Simulation summary

[HSE06] MnTh6Cl15 (Im-3m): computed VBM–CBM gap = 0.00 eV
[r²SCAN+rVV10] Rb3Ca2PbBr9 (P-3m1): E_f = -1.90 eV/atom